First-principles data

According to HSE06@PBE, rock-salt NaF in Fm-3m has a calculated Eg of 8.2 eV. As measured, it has a band gap of 11.5 eV (approximate).

According to r2SCAN+SOC, ordered YAl₂.₅In₀.₅ in I4/mmm has a second-order elastic constant C33 of 164.1 GPa, a second-order elastic constant C44 of 63.39 GPa, an isotropic Poisson ratio (VRH) of 0.172, a vL (polycrystal) of 6.082 km/s, a polycrystalline shear wave velocity of 3.828 km/s and a Debye temperature derived from elastic moduli of 462.1 K.

At the HSE06@PBE level, ordered Mg₀.₂₅Hg₀.₅Zn₀.₂₅S in Pmm2 shows a calculated minimum direct band gap of 1.609 eV.

At the HSE level, the titanium vanadium oxide TiVO₄ in I-4m2 (ε_[001] = +3.6%, uniaxial) shows a magnetic moment per atom of 0.2 μB/atom.

According to DFT-LDA, PbCd4S4Se in I-4m2 has a ΔEf of -0.6 eV/atom.

According to GGA-PBEsol, intermetallic FePtNi₆ in Pmm2 (+1% isotropic strain within the (010) plane) has an a-axis length of 4.119 angstrom, a b-axis lattice constant of 4.990 angstrom, a cell length c of 4.390 angstrom, a mass per unit volume of 11.10 g/cc, an average nearest-neighbour interatomic distance of 2.468 angstrom and a minimum first-shell coordination distance d_min of Ni of 2.438 angstrom.

At the GGA-PBEsol level, intermetallic MoNi in P-6m2 shows a ΔEf of 0.1 eV/atom.

At the GGA-PBE level, ordered Sc₀.₅In₀.₅N in R-3m shows a ΔEf of -0.8 eV/atom.

At the GFN1-xTB (tight binding) level, ordered PbS₀.₂₅Se₀.₅Te₀.₂₅ in Cm (-0.75% isotropic strain within the (100) plane) shows an atomic volume of 26 Å^3/atom.

According to PW91, fluorite-type SiO₂ in Fm-3m has a relative total energy (P41212 phase taken as zero) of 1308 meV/atom.

According to GW (G₀W₀@LDA), rhombohedral perovskite CsGeCl₃ (+1.5% isotropic strain within the (0001) plane) has a calculated Eg of 3.9 eV.

According to DFT-LDA, intermetallic NbMo in Pm-3m has a DOS near EF (about ±0.2 eV) of 0.581 states/eV per atom and an average Fermi velocity of 8.430 10⁵ m/s.

At the r²SCAN level, Cu1 S1 Sc1 Te1 in Pmm2 shows a ΔEf of -1.1 eV/atom.

According to r²SCAN, the niobium silicide Nb₃Si in Pm-3n (in the Mo₃Si lattice) has a B0 of 310 GPa.

According to PET-OMAD-S (machine-learned potential), LuNi₂ Laves phase in Fd-3m (ε_[001] = +1.6%, uniaxial) has an elastic strain energy of 1.308 meV/atom and an applied uniaxial stress (σ > 0 for tension) of 1.849 GPa.

According to GGA-PBE, intermetallic Ni₉Pt₂Pd in P4/mmm has a ΔEf of 0.0 eV/atom.

At the GGA-PBE level, intermetallic SrNi₂In₃ in P6/mmm shows a ΔEf of -0.2 eV/atom.

According to DFT-LDA, ordered Sc₀.₅Al₀.₅N in P4/mmm ((110)-plane biaxial strain: +2%, cell clamped out of plane) (remark: doubtful) has an average high-frequency dielectric constant of 9.723.

According to PET-MAD-S 1.6 (machine-learned potential), chalcopyrite AgGaS2 in I-42d has a B0 of 62 GPa. As measured, it has a bulk modulus of 67 GPa (chalcopyrite).

At the GGA-PBE level, the hafnium niobium silicide Hf₃NbSi₈ in C222 shows a ΔEf of -0.5 eV/atom.

At the GGA-PBE level, an atomically thin sheet of indium sulfide InS (in the InSe lattice) shows an EA of 5.1 eV.

At the GGA-PBEsol level, Mg4CdO5 in Immm (at 4 GPa) shows a directional harmonic mean hole mass ⟨1/mh*⟩⁻¹ of 1.742 mₑ.

At the GGA-PBEsol level, the sodium lanthanum titanium oxide NaLaTi₂O₆ in I-42m (ε_[001] = -2.25%, uniaxial) shows a mean lateral strain ε_lat of 0.698 %.

At the GGA-PBE level, Ti3NbO8 in P2/m (-1.5% biaxial strain in the (100) plane) shows a strain component in the direction normal to (100) of 1.810 %.

According to PBE+D3(BJ), GaS in P63/mmc has a mass per unit volume of 4.736 g/cc, an average nearest-neighbour interatomic distance of 2.619 angstrom, an a-axis length of 3.574 angstrom, a cell length c of 6.454 angstrom and a min. NN distance for Ga of 2.619 angstrom. Experimentally, GaS (hexagonal (lamellar), P63/mmc) has a density of 3.86 g/cm³.

At the SevenNet-0 (machine-learned potential) level, cubic PbZrO3 in Pm-3m shows a relative total energy (Pbam phase taken as zero) of 57.28 meV/atom.

According to r²SCAN, the lanthanum manganese titanium oxide La₂MnTiO₆ in Fm-3m (remark: doubtful) has an atomic volume of 12 Å^3/atom.

At the DFT-LDA level, ordered Sn₀.₁₂₅Si₀.₈₇₅C in Pm shows an atomic volume of 11 Å^3/atom.

According to PET-OMAD-S+D3(BJ) (machine-learned potential), zinc-blende CuCl (under uniaxial strain of +4.5% in the [110] direction, other dimensions fixed) has an elastic strain energy of 9.042 meV/atom and an applied uniaxial stress (σ > 0 for tension) of 3.618 GPa.

According to PET-OMAD-S (machine-learned potential), the niobium molybdenum nitride NbMoN₂ in P-6m2 has a ΔEf of -0.9 eV/atom.

According to GGA-PBE, ordered Zr₀.₂₅Hf₀.₅Ti₀.₂₅Se₂ in C222 has an atomic volume of 26 Å^3/atom.

At the GGA-PBE level, ZrNbCN in P4/mmm (+1% biaxial strain in the (001) plane) shows an atomic volume of 12 Å^3/atom.